Simulation summary

P21/c-phase ZrO2 with 6.25% of cation sites Gd, 3.12% of cation sites Ge and 1.56% of O sites vacant to compensate charge, zero external stress, random alloy modelled by one Zr29Gd2GeO63 SQS; HSE06 on r²SCAN+rVV10 geometries (remark: not checked against measurements; 4f levels left out); highest occupied electronic level measured from that of the polar Pca2_1 structure, with energies lined up at the anions -0.02 eV; conduction band minimum relative to that of the polar Pca21 phase (aligned at the anions) -0.01 eV
lutetium and tantalum co-doped ZrO2, antipolar orthorhombic phase (Pbca), at 3.12% and 3.12% of cation sites, respectively, zero external stress, random alloy modelled by one Zr30LuTaO64 SQS; HSE06 on r²SCAN+rVV10 geometries (remark: not checked against measurements); highest occupied electronic level measured from that of the polar Pca2_1 structure, with energies lined up at the anions -0.13 eV; conduction band minimum relative to that of the polar Pca21 phase (aligned at the anions) -0.13 eV
Ce-doped tetragonal Hf0.5Zr0.5O2 (P42/nmc) with 9.38% of the cation sites substituted, zero external stress, random alloy modelled by one Zr15Hf14Ce3O64 SQS; HSE06 on r²SCAN+rVV10 geometries (remark: not checked against measurements); highest occupied electronic level measured from that of the polar Pca2_1 structure, with energies lined up at the anions -0.19 eV; conduction band minimum relative to that of the polar Pca21 phase (aligned at the anions) -0.02 eV
orthorhombic antipolar Hf0.5Zr0.5O2 (space group No. 61, Pbca) containing tin on 12.5% of its cation sites, zero external stress, random alloy modelled by one Hf14Zr14Sn4O64 SQS; HSE06 on r²SCAN+rVV10 geometries (remark: not checked against measurements); highest occupied electronic level measured from that of the polar Pca2_1 structure, with energies lined up at the anions -0.11 eV; conduction band minimum relative to that of the polar Pca21 phase (aligned at the anions) -0.08 eV
non-polar orthorhombic (Pbcn) HfO2 with Fe on 18.8% of the cation sites and compensating vacancies on 4.69% of the O sites, stress-free, one quasi-random Hf26Fe6O61 cell; HSE06 on r²SCAN+rVV10 geometries (remark: not checked against measurements); highest occupied electronic level measured from that of the polar Pca2_1 structure, with energies lined up at the anions -0.04 eV; conduction band minimum relative to that of the polar Pca21 phase (aligned at the anions) 0.24 eV
Te-doped tetragonal HfO2 (P42/nmc) with 12.5% of the cation sites substituted, zero external stress, random alloy modelled by one Hf28Te4O64 SQS; HSE06 on r²SCAN+rVV10 geometries (remark: not checked against measurements; the tetragonal cell is distorted, and is tetragonal only on average); highest occupied electronic level measured from that of the polar Pca2_1 structure, with energies lined up at the anions -0.43 eV; conduction band minimum relative to that of the polar Pca21 phase (aligned at the anions) -0.09 eV
antipolar orthorhombic (Pbca) ZrO2 with Ce on 18.8% of the cation sites, stress-free, one quasi-random Zr26Ce6O64 cell; HSE06 on r²SCAN+rVV10 geometries (remark: not checked against measurements); highest occupied electronic level measured from that of the polar Pca2_1 structure, with energies lined up at the anions -0.09 eV; conduction band minimum relative to that of the polar Pca21 phase (aligned at the anions) 0.01 eV
antipolar orthorhombic (Pbca) Hf0.5Zr0.5O2 with Ba on 3.12% of the cation sites and compensating vacancies on 1.56% of the O sites, stress-free, one quasi-random Zr16Hf15BaO63 cell; HSE06 on r²SCAN+rVV10 geometries (remark: not checked against measurements); highest occupied electronic level measured from that of the polar Pca2_1 structure, with energies lined up at the anions -0.09 eV; conduction band minimum relative to that of the polar Pca21 phase (aligned at the anions) 0.06 eV
non-polar orthorhombic (Pbcn) HfO2 with uncompensated vacancies on 3.12% of the O sites, σ = 0, Hf32O62 supercell; HSE06 on r²SCAN+rVV10 geometries (remark: not checked against measurements); highest occupied electronic level measured from that of the polar Pca2_1 structure, with energies lined up at the anions 0.17 eV; conduction band minimum relative to that of the polar Pca21 phase (aligned at the anions) -0.03 eV
antipolar orthorhombic (Pbca) Hf0.5Zr0.5O2 with Sc on 12.5% of the cation sites and compensating vacancies on 3.12% of the O sites, stress-free, one quasi-random Hf14Zr14Sc4O62 cell; HSE06 on r²SCAN+rVV10 geometries (remark: not checked against measurements); highest occupied electronic level measured from that of the polar Pca2_1 structure, with energies lined up at the anions -0.09 eV; conduction band minimum relative to that of the polar Pca21 phase (aligned at the anions) -0.08 eV
gadolinium and niobium co-doped ZrO2, antipolar orthorhombic phase (Pbca), at 12.5% and 12.5% of cation sites, respectively, zero external stress, random alloy modelled by one Zr24Gd4Nb4O64 SQS; HSE06 on r²SCAN+rVV10 geometries (remark: not checked against measurements; 4f levels left out); highest occupied electronic level measured from that of the polar Pca2_1 structure, with energies lined up at the anions -0.03 eV; conduction band minimum relative to that of the polar Pca21 phase (aligned at the anions) -0.20 eV
tetragonal (P42/nmc) Hf0.5Zr0.5O2 with Sb on 12.5% of the cation sites and compensating vacancies on 3.12% of the O sites, stress-free, one quasi-random Hf14Zr14Sb4O62 cell; HSE06 on r²SCAN+rVV10 geometries (remark: not checked against measurements; the tetragonal cell is distorted, and is tetragonal only on average); highest occupied electronic level measured from that of the polar Pca2_1 structure, with energies lined up at the anions -0.03 eV; conduction band minimum relative to that of the polar Pca21 phase (aligned at the anions) 0.38 eV